formula	space group	system	functional	remark	CBM effective mass [m_0]
aluminum chloride (AlCl3)	C2/m	P = 4 GPa	PBE+D3(BJ)	-	0.77
Al2O3	R-3	+1% uniaxial strain along [0001]	DFT (PBEsol)	-	0.39
thallium lanthanum lutetium sulfide (Tl2LaLuS4)	C2/m	lattice fixed to that of Cs2LaLuS4	r2SCAN meta-GGA	doubtful	1.31
ordered Mg0.2Cd0.8S0.8Se0.2	I-4m2	-	DFT (PBE)	-	0.15
tin bismuth telluride (SnBi4Te7)	P-3m1	(0001) biaxial strain, ε∥ = +3.6%, ε⊥ = 0	vdW-DF-C09	doubtful: the gap is so narrow that the bands may be inverted	0.12
orthorhombic BaCl2	-	-	DFT (PBE)	doubtful: the result may have an error that comes from the set-up or the analysis	0.55
lanthanum scandium oxide (LaScO3)	R-3c	P = 2 GPa	DFT (PBEsol)	-	1.04
SrCd2PAs	P4mm	-	RPBE	-	0.23
scandium niobium oxide (ScNbO4)	P-4m2	-	r2SCAN meta-GGA	doubtful	0.67
Ge3Si11	R3m	uniaxial [0001] strain of +0.5%	DFT (PBEsol)	doubtful: the gap is so narrow that the bands may be inverted	0.27
LaNbO4	Cmmm	-	DFT (PBEsol)	-	0.75
lithium gold aluminum oxide (Li2AuAl3O6)	C2/m	-	DFT (PBE)	-	0.70
SnSiO4	I-4	-	DFT (PBE)	-	0.60
ordered K1.5Na1.5Cu3As2	Cm	(001) biaxial strain, ε∥ = -2.25%, ε⊥ = 0	PBE+D3	doubtful	0.25
ordered Cd0.5Mg0.5Te	P3m1	-	DFT (PBE)	-	0.11
TiSiO4	Pmma	(001) biaxial strain, ε = +1.5%	DFT (PBE)	doubtful	1.38
BSb	F-43m	-	DFT (PBE)	-	0.33
ordered Al2Mg0.5Zn0.5O4	F-43m	(111) biaxial strain, ε = -2%	DFT (PBE)	-	0.37
HfPtSe4	P2/m	-	rSCAN	doubtful: the gap is so narrow that the bands may be inverted	0.45
ordered NaCl0.8I0.2	P4/mmm	-	WC	-	0.37
magnesium tin oxide (Mg5SnO6)	Cm	-	DFT (PBEsol)	-	0.58
K2Ge2Se5	C2/c	-	DFT-LDA	-	0.36
ordered MoS1.5Se0.5	P3m1	-	DFT (PBEsol)	-	0.56
ordered In0.25Ga0.75N	Pm	-	SCAN	-	0.13
ordered Sc0.8In0.2N	R-3m	(0001) biaxial strain, ε = +2%	r2SCAN meta-GGA	-	0.43
ordered CdTe0.75Se0.25	P-43m	-	DFT-LDA	-	0.04
HfSiO4	R-3m	+1.5% biaxial strain in the (0001) plane	DFT (PBE)	-	0.65
Na2ZnBr4	Pnma	-0.8% biaxial strain in the (001) plane	DFT (PBEsol)	-	0.35
GeSi2O6	C2	uniaxial [001] strain of +2%	DFT (PBEsol)	-	0.53
indium gallium aluminum phosphide (InGaAlP3)	Cm	+1% uniaxial deformation along [010], cell otherwise fixed	DFT (PBEsol)	-	0.36
ordered W0.5Mo0.5SeTe	P-6m2	-	DFT (PBE)	doubtful	0.48
Ga6Se5S	Cm	-	r²SCAN+rVV10	doubtful	0.14